Simulation summary

compound, symmetry, method, formation energy from the elements [eV/atom]
tetragonal lithium manganese tin sulfide LiMnSnS4, "P4_122, tetragonal", DFT-r2SCAN, -0.88